Computed values

RbSe4 (#57) was studied in r²SCAN+rVV10, where its magnetization M equals 0.0 Bohr magnetons per atom.
Within r²SCAN+U, Ni5SiO4(BO3)2 (#62) is found to have a magnetization M of 0.0 Bohr magnetons per atom.